Simulation summary

InZrN (P3m1) | DFT-r2SCAN | ΔE_f: -1.28 eV/atom
Ag4P3 (P6/mmm) | r2SCAN+rVV10 | ΔE_f: 0.19 eV/atom
InTiWN2 (Amm2) | DFT-r2SCAN | ΔE_f: -0.90 eV/atom
CdIn2SnAs4 (I-42m) | r2SCAN+rVV10 | ΔE_f: -0.27 eV/atom
Sr3Al3N5 (P-1) | DFT-HSE06 | ΔE_f: -1.13 eV/atom
Fe3H (P4/nmm) | DFT-r2SCAN | ΔE_f: 0.03 eV/atom
NaBiReTcO6 (R3) | DFT-r2SCAN | ΔE_f: -1.55 eV/atom
SbAs (P2/m) | r2SCAN+rVV10 | ΔE_f: 0.01 eV/atom
Cu5InO4 (P2/c) | r2SCAN+rVV10 | ΔE_f: -0.80 eV/atom
Hf2SnO6 (P2_1/c) | r2SCAN+rVV10 | ΔE_f: -3.19 eV/atom
Mg3MoN4 (P-1) | DFT-r2SCAN | ΔE_f: -0.68 eV/atom
MgZrSnO4 (P2_1/c) | r2SCAN+rVV10 | ΔE_f: -2.83 eV/atom
Ni7Fe22O40 (P-1) | r2SCAN+U | ΔE_f: -1.59 eV/atom
MnScThO5 (Pnma) | r2SCAN+U | ΔE_f: -3.32 eV/atom
Cu4Mn3FeIn8O20 (Pmm2) | DFT-r2SCAN | ΔE_f: -1.66 eV/atom
Ag2AlBO4 (P-1) | DFT-r2SCAN | ΔE_f: -1.86 eV/atom